Q: What does HSE06+SOC give for holes in BaBe2(BO3)2 (space group Fddd)?
A: The Seebeck coefficient at 600 K (doping 1e+18 per cm³) is 761 μV/K, the Seebeck coefficient at 600 K (doping 1e+19 per cm³) is 563 μV/K, the Seebeck coefficient at 600 K (doping 1e+20 per cm³) is 366 μV/K and the Seebeck coefficient at 600 K (doping 1e+21 per cm³) is 181 μV/K.

Q: What does r2SCAN and r2SCAN+rVV10 give for Ba(AsF6)2 (space group P1) (remark: signs depend on the cell's orientation)?
A: The electrons' part of the Pockels coefficient (r22) is -0.38 pm/V, the electrons' part of the Pockels coefficient (r12) is 0.26 pm/V, the electrons' part of the Pockels coefficient (r61) is 0.25 pm/V, the electrons' part of the Pockels coefficient (r52) is 0.14 pm/V, the electrons' part of the Pockels coefficient (r41) is 0.14 pm/V and the electrons' part of the Pockels coefficient (r32) is 0.02 pm/V.

Q: What does r2SCAN+rVV10 give for the copper gallium iodide CuGaI4 (space group I-4) (at T = 300 K)?
A: The cubic forces at classical thermal displacements percent of harmonic is 22, the four phonon percent of heat carrying phonons scattering is 19 and the tunnelling percent of conductivity is 6.

Q: What does HSE06+SOC give for the strontium cadmium antimonide SrCd2Sb2 (space group P-3m1)?
A: The undoped Seebeck coefficient (a, 300 K) is -314 μV/K, the undoped Seebeck coefficient (a, 600 K) is -256 μV/K, the undoped Seebeck coefficient (a, 900 K) is -200 μV/K, the undoped Seebeck coefficient (c, 300 K) is 584 μV/K, the undoped Seebeck coefficient (c, 600 K) is 493 μV/K and the undoped Seebeck coefficient (c, 900 K) is 399 μV/K.

Task: estimate the r2SCAN+rVV10 result for the rubidium lanthanum selenide RbLaSe2 (space group R-3m).
Answer: isochoric specific heat at 298 K 0.255 J/(g K)

Task: estimate the DFT-r2SCAN result for ferroelectric LiTaO3 (space group R3c).
Answer: Frohlich binding (hole) 363 meV and Frohlich binding (electron) 246 meV

Q: What does DFT-r2SCAN give for ordered In0.125Ga0.875As (space group F-43m) (at T = 600 K)?
A: The frequency below which heat is carried (50%) is 49 cm-1 and the frequency below which heat is carried (90%) is 116 cm-1.

Q: What does r2SCAN+rVV10 give for ordered MgTe0.75S0.25 (space group Pmn21)?
A: The spontaneous polarisation is 46.2 μC/cm², the switching barrier upper bound is 86.2 meV/atom, the polar well depth upper bound is 86.2 meV/atom, the ideal switching field upper bound is 23.5 MV/cm and the non-polar reference's energy above the crystal is 86.2 meV/atom.